Computed values

1. Cu4MoWSe8 [I-4m2]: HSE06 (remark: doubtful: it includes the strain energy of another functional's geometry) enthalpy of mixing ΔH$_{mix}$ from the P$\bar{4}$2m end members Cu$_{2}$MoSe$_{4}$ and Cu$_{2}$WSe$_{4}$ 0.086 meV per atom